PBE+D2 predicts that SbGaN2 [P3m1] (remark: doubtful: it includes the strain energy of another functional's geometry) has a heat of formation of 0.18 eV per atom.